Simulation summary

trigonal Al13Ca7 (P-3m1, No. 164) by DFT-r2SCAN → unscreened plasma frequency 3.45 eV, root-mean-square Fermi velocity 4.70 ×10⁵ m/s, ρ·λ 21.6 ×10⁻¹⁶ Ω m², minimum plasma energy ħω_p 2.06 eV, highest plasma frequency ω_p in any direction 3.97 eV, resistivity scaling figure of merit ρλ for the best axis 17.1 ×10⁻¹⁶ Ω m²
hexagonal Sn3IrRh2Y3 (P-62m, No. 189) by DFT-r2SCAN → unscreened plasma frequency 3.13 eV, root-mean-square Fermi velocity 2.77 ×10⁵ m/s, ρ·λ 16.5 ×10⁻¹⁶ Ω m², minimum plasma energy ħω_p 2.92 eV, highest plasma frequency ω_p in any direction 3.50 eV, resistivity scaling figure of merit ρλ for the best axis 12.4 ×10⁻¹⁶ Ω m²
tetragonal Pt12Pd3Ir (P4/mmm, No. 123) by DFT-r2SCAN → unscreened plasma frequency 4.85 eV, root-mean-square Fermi velocity 2.76 ×10⁵ m/s, ρ·λ 6.64 ×10⁻¹⁶ Ω m², minimum plasma energy ħω_p 4.15 eV, highest plasma frequency ω_p in any direction 5.16 eV, resistivity scaling figure of merit ρλ for the best axis 5.92 ×10⁻¹⁶ Ω m²
Y5Te7 (C2/m) by r2SCAN+rVV10 → unscreened plasma frequency 1.86 eV, root-mean-square Fermi velocity 4.32 ×10⁵ m/s, ρ·λ 71.3 ×10⁻¹⁶ Ω m², minimum plasma energy ħω_p 0.85 eV, highest plasma frequency ω_p in any direction 2.79 eV, resistivity scaling figure of merit ρλ for the best axis 33.6 ×10⁻¹⁶ Ω m²
tetragonal Al4CoEu2Ge2 (I4/mmm, No. 139) by DFT-r2SCAN → unscreened plasma frequency 2.24 eV, root-mean-square Fermi velocity 2.63 ×10⁵ m/s, ρ·λ 28.6 ×10⁻¹⁶ Ω m², minimum plasma energy ħω_p 0.79 eV, highest plasma frequency ω_p in any direction 2.69 eV, resistivity scaling figure of merit ρλ for the best axis 20.0 ×10⁻¹⁶ Ω m²
monoclinic PtLa4PSe2 (P2/m, No. 10) by r2SCAN+rVV10 → unscreened plasma frequency 2.33 eV, root-mean-square Fermi velocity 2.87 ×10⁵ m/s, ρ·λ 27.4 ×10⁻¹⁶ Ω m², minimum plasma energy ħω_p 1.80 eV, highest plasma frequency ω_p in any direction 2.85 eV, resistivity scaling figure of merit ρλ for the best axis 18.8 ×10⁻¹⁶ Ω m²
tetragonal Ga2CuPt4Mn (P4/mmm, No. 123) by DFT-r2SCAN → unscreened plasma frequency 5.12 eV, root-mean-square Fermi velocity 6.96 ×10⁵ m/s, ρ·λ 13.8 ×10⁻¹⁶ Ω m², minimum plasma energy ħω_p 4.11 eV, highest plasma frequency ω_p in any direction 5.56 eV, resistivity scaling figure of merit ρλ for the best axis 12.0 ×10⁻¹⁶ Ω m²
cubic CoFeTiSc (F-43m, No. 216) by DFT-r2SCAN → unscreened plasma frequency 3.79 eV, root-mean-square Fermi velocity 5.36 ×10⁵ m/s, ρ·λ 18.5 ×10⁻¹⁶ Ω m²
tetragonal Al3Co4Ta (I4/mmm, No. 139) by DFT-r2SCAN → unscreened plasma frequency 3.36 eV, root-mean-square Fermi velocity 4.64 ×10⁵ m/s, ρ·λ 21.1 ×10⁻¹⁶ Ω m², minimum plasma energy ħω_p 2.09 eV, highest plasma frequency ω_p in any direction 3.84 eV, resistivity scaling figure of merit ρλ for the best axis 16.6 ×10⁻¹⁶ Ω m²
cubic Ni20Hf3B6 (Fm-3m, No. 225) by DFT-r2SCAN → unscreened plasma frequency 2.55 eV, root-mean-square Fermi velocity 1.95 ×10⁵ m/s, ρ·λ 16.0 ×10⁻¹⁶ Ω m²
rhombohedral PdFeSr2O6 (R-3, No. 148) by r2SCAN+U → unscreened plasma frequency 1.30 eV, root-mean-square Fermi velocity 1.34 ×10⁵ m/s, ρ·λ 42.3 ×10⁻¹⁶ Ω m², minimum plasma energy ħω_p 1.22 eV, highest plasma frequency ω_p in any direction 1.33 eV, resistivity scaling figure of merit ρλ for the best axis 39.6 ×10⁻¹⁶ Ω m²
orthorhombic IrCr3B3 (Cmcm, No. 63) by DFT-r2SCAN → unscreened plasma frequency 1.79 eV, root-mean-square Fermi velocity 1.81 ×10⁵ m/s, ρ·λ 29.8 ×10⁻¹⁶ Ω m², minimum plasma energy ħω_p 0.60 eV, highest plasma frequency ω_p in any direction 2.57 eV, resistivity scaling figure of merit ρλ for the best axis 15.0 ×10⁻¹⁶ Ω m²
CaIr3Sn7 (R-3c) by DFT-r2SCAN → unscreened plasma frequency 2.70 eV, root-mean-square Fermi velocity 5.17 ×10⁵ m/s, ρ·λ 36.5 ×10⁻¹⁶ Ω m², minimum plasma energy ħω_p 1.78 eV, highest plasma frequency ω_p in any direction 3.06 eV, resistivity scaling figure of merit ρλ for the best axis 28.8 ×10⁻¹⁶ Ω m²
hexagonal SnAg3Mg3 (P6_3/m, No. 176) by DFT-r2SCAN → unscreened plasma frequency 4.87 eV, root-mean-square Fermi velocity 7.94 ×10⁵ m/s, ρ·λ 18.0 ×10⁻¹⁶ Ω m², minimum plasma energy ħω_p 4.76 eV, highest plasma frequency ω_p in any direction 5.08 eV, resistivity scaling figure of merit ρλ for the best axis 16.3 ×10⁻¹⁶ Ω m²
SrCaPd (Pnma) by DFT-r2SCAN → unscreened plasma frequency 2.42 eV, root-mean-square Fermi velocity 3.58 ×10⁵ m/s, ρ·λ 32.0 ×10⁻¹⁶ Ω m², minimum plasma energy ħω_p 2.30 eV, highest plasma frequency ω_p in any direction 2.49 eV, resistivity scaling figure of merit ρλ for the best axis 28.3 ×10⁻¹⁶ Ω m²
CaMg4Au (Pmma) by DFT-r2SCAN → unscreened plasma frequency 4.52 eV, root-mean-square Fermi velocity 6.97 ×10⁵ m/s, ρ·λ 18.0 ×10⁻¹⁶ Ω m², minimum plasma energy ħω_p 3.22 eV, highest plasma frequency ω_p in any direction 5.25 eV, resistivity scaling figure of merit ρλ for the best axis 13.6 ×10⁻¹⁶ Ω m²
monoclinic Pt3PdZr4 (Pm, No. 6) by DFT-r2SCAN → unscreened plasma frequency 3.13 eV, root-mean-square Fermi velocity 3.34 ×10⁵ m/s, ρ·λ 17.8 ×10⁻¹⁶ Ω m², minimum plasma energy ħω_p 2.64 eV, highest plasma frequency ω_p in any direction 3.47 eV, resistivity scaling figure of merit ρλ for the best axis 14.7 ×10⁻¹⁶ Ω m²
tetragonal Au3Ni (I4/mmm, No. 139) by DFT-r2SCAN → unscreened plasma frequency 4.82 eV, root-mean-square Fermi velocity 4.90 ×10⁵ m/s, ρ·λ 11.3 ×10⁻¹⁶ Ω m², minimum plasma energy ħω_p 4.58 eV, highest plasma frequency ω_p in any direction 4.94 eV, resistivity scaling figure of merit ρλ for the best axis 11.1 ×10⁻¹⁶ Ω m²
MgTa3Ru4 (I4/mmm) by DFT-r2SCAN → unscreened plasma frequency 3.34 eV, root-mean-square Fermi velocity 3.76 ×10⁵ m/s, ρ·λ 18.7 ×10⁻¹⁶ Ω m², minimum plasma energy ħω_p 2.31 eV, highest plasma frequency ω_p in any direction 3.75 eV, resistivity scaling figure of merit ρλ for the best axis 15.4 ×10⁻¹⁶ Ω m²
trigonal VHf3P4 (P3m1, No. 156) by DFT-r2SCAN → unscreened plasma frequency 2.48 eV, root-mean-square Fermi velocity 3.98 ×10⁵ m/s, ρ·λ 34.8 ×10⁻¹⁶ Ω m², minimum plasma energy ħω_p 1.63 eV, highest plasma frequency ω_p in any direction 2.81 eV, resistivity scaling figure of merit ρλ for the best axis 27.8 ×10⁻¹⁶ Ω m²
hexagonal Zn4AuNb (P6/mmm, No. 191) by DFT-r2SCAN → unscreened plasma frequency 4.57 eV, root-mean-square Fermi velocity 5.93 ×10⁵ m/s, ρ·λ 14.4 ×10⁻¹⁶ Ω m², minimum plasma energy ħω_p 3.86 eV, highest plasma frequency ω_p in any direction 5.74 eV, resistivity scaling figure of merit ρλ for the best axis 9.18 ×10⁻¹⁶ Ω m²
cubic CdBa (Pm-3m, No. 221) by DFT-r2SCAN → unscreened plasma frequency 4.61 eV, root-mean-square Fermi velocity 6.64 ×10⁵ m/s, ρ·λ 15.8 ×10⁻¹⁶ Ω m²
orthorhombic CoMn3P2 (Pmc2_1, No. 26) by DFT-r2SCAN → unscreened plasma frequency 0.41 eV, root-mean-square Fermi velocity 1.16 ×10⁵ m/s, ρ·λ 367 ×10⁻¹⁶ Ω m², minimum plasma energy ħω_p 0.31 eV, highest plasma frequency ω_p in any direction 0.51 eV, resistivity scaling figure of merit ρλ for the best axis 242 ×10⁻¹⁶ Ω m²
SrZrAs2 (R-3m) by r2SCAN+rVV10 → unscreened plasma frequency 1.94 eV, root-mean-square Fermi velocity 5.65 ×10⁵ m/s, ρ·λ 75.0 ×10⁻¹⁶ Ω m², minimum plasma energy ħω_p 1.65 eV, highest plasma frequency ω_p in any direction 2.07 eV, resistivity scaling figure of merit ρλ for the best axis 67.1 ×10⁻¹⁶ Ω m²
LaYRu2Si4 (Pm) by DFT-r2SCAN → unscreened plasma frequency 3.49 eV, root-mean-square Fermi velocity 4.53 ×10⁵ m/s, ρ·λ 20.8 ×10⁻¹⁶ Ω m², minimum plasma energy ħω_p 2.79 eV, highest plasma frequency ω_p in any direction 3.89 eV, resistivity scaling figure of merit ρλ for the best axis 16.5 ×10⁻¹⁶ Ω m²
orthorhombic Cu2BaGe (Pmmn, No. 59) by DFT-r2SCAN → unscreened plasma frequency 3.02 eV, root-mean-square Fermi velocity 5.40 ×10⁵ m/s, ρ·λ 33.7 ×10⁻¹⁶ Ω m², minimum plasma energy ħω_p 1.67 eV, highest plasma frequency ω_p in any direction 3.99 eV, resistivity scaling figure of merit ρλ for the best axis 21.9 ×10⁻¹⁶ Ω m²
tetragonal Sn4In3 (I4/mmm, No. 139) by DFT-r2SCAN → unscreened plasma frequency 9.07 eV, root-mean-square Fermi velocity 13.6 ×10⁵ m/s, ρ·λ 8.61 ×10⁻¹⁶ Ω m², minimum plasma energy ħω_p 8.45 eV, highest plasma frequency ω_p in any direction 9.36 eV, resistivity scaling figure of merit ρλ for the best axis 7.93 ×10⁻¹⁶ Ω m²
tetragonal Ru4Nb3Ti (P4/mmm, No. 123) by DFT-r2SCAN → unscreened plasma frequency 4.33 eV, root-mean-square Fermi velocity 4.21 ×10⁵ m/s, ρ·λ 12.8 ×10⁻¹⁶ Ω m², minimum plasma energy ħω_p 3.08 eV, highest plasma frequency ω_p in any direction 4.83 eV, resistivity scaling figure of merit ρλ for the best axis 10.6 ×10⁻¹⁶ Ω m²
rhombohedral Al3Zn2Ag6 (R-3m, No. 166) by DFT-r2SCAN → unscreened plasma frequency 6.38 eV, root-mean-square Fermi velocity 9.17 ×10⁵ m/s, ρ·λ 12.0 ×10⁻¹⁶ Ω m², minimum plasma energy ħω_p 6.11 eV, highest plasma frequency ω_p in any direction 6.51 eV, resistivity scaling figure of merit ρλ for the best axis 11.0 ×10⁻¹⁶ Ω m²
YZrNi2 (P21/m) by DFT-r2SCAN → unscreened plasma frequency 3.18 eV, root-mean-square Fermi velocity 3.19 ×10⁵ m/s, ρ·λ 16.7 ×10⁻¹⁶ Ω m², minimum plasma energy ħω_p 2.62 eV, highest plasma frequency ω_p in any direction 3.56 eV, resistivity scaling figure of merit ρλ for the best axis 14.2 ×10⁻¹⁶ Ω m²
orthorhombic ZnAg3Ca2 (Fmmm, No. 69) by DFT-r2SCAN → unscreened plasma frequency 5.52 eV, root-mean-square Fermi velocity 7.42 ×10⁵ m/s, ρ·λ 12.8 ×10⁻¹⁶ Ω m², minimum plasma energy ħω_p 5.00 eV, highest plasma frequency ω_p in any direction 5.91 eV, resistivity scaling figure of merit ρλ for the best axis 11.1 ×10⁻¹⁶ Ω m²
cubic Hg3Zr (Pm-3m, No. 221) by DFT-r2SCAN → unscreened plasma frequency 4.68 eV, root-mean-square Fermi velocity 4.67 ×10⁵ m/s, ρ·λ 11.7 ×10⁻¹⁶ Ω m²